DFT results

| Compound | Space group | Case | Functional | Remark | Magnetic moment [μB per atom] |
|---|---|---|---|---|---|
| CoIrNi2Cu2 | C2/m | - | LDA | - | 0.4 |
| AgMn2SbTe4 | I-42m, No. 121 | - | LDA | not the ground state | 1.2 |
| Rb3CrTe4 | I-43m, No. 217 | - | PBEsol+SOC | - | 0.1 |
| Cr7Pb | I4/mmm | on the lattice of Cr7Ga | SOGGA | doubtful | 0.1 |
| VMoF6 | P4/mmm, No. 123 | P4/mmm ordering, 67% unlike pairs | N12 | - | 0.3 |
| RbPrSe2 | R-3m, No. 166 | under 2 GPa pressure | mBEEF | - | 0.5 |
| Fe6GaTl | P4/mmm, No. 123 | - | WC | - | 1.8 |
| Li2GaMnSe4 | P2/m, No. 10 | at the lattice parameters of Li2ScMnSe4 | PBEsol | - | 0.5 |
| CrAl4 | I4/m, No. 87 | - | LDA | - | 0.1 |
| FePd2Ni | P2/m, No. 10 | - | r²SCAN+SOC | - | 1.1 |
| CrMn2I6 | C2/m, No. 12 | biaxially strained by -0.5% in the (001) plane | vdW-DF | - | 1.6 |
| AgSmSe2 | R-3m, No. 166 | - | PBEsol | - | 1.3 |